| Crystal | Symmetry | Theory | Eg (r2SCAN+SOC) [eV] |
|---|---|---|---|
| ClHYb | P4/nmm, #129 | r²SCAN + SOC | 0.18 |